Task: estimate the r2SCAN result for a (1 1 5) slab of CaIn<sub>4</sub>Pb<sub>5</sub> in P4/mmm.
Answer: electron work function 3.80 eV

Task: estimate the r2SCAN result for a (1 1 0) slab of L21 FeRu<sub>2</sub>Si.
Answer: electron work function 4.66 eV

Q: What does PBEsol give for the (112) surface of Ca2TcC2 in Pnma?
A: The electron work function is 2.99 eV.

Q: What does r2SCAN give for the (01-13) surface of Fe7Co2 in P-3m1?
A: The electron work function is 4.90 eV.

Q: What does r2SCAN give for the (01-11) surface of Co2AlSi2 in P-3m1 (no spin)?
A: The electron work function is 4.68 eV.

Task: estimate the r2SCAN result for a (0001) slab of Sc<sub>3</sub>Se<sub>4</sub> in R-3m.
Answer: electron work function 5.18 eV

Q: What does r2SCAN give for the (100) surface of PtGaS in P21/c?
A: The electron work function is 5.19 eV.

Task: estimate the r2SCAN result for a (1 1 0) slab of Ba<sub>2</sub>HgO<sub>6</sub>Ta in Fm-3m.
Answer: electron work function 5.96 eV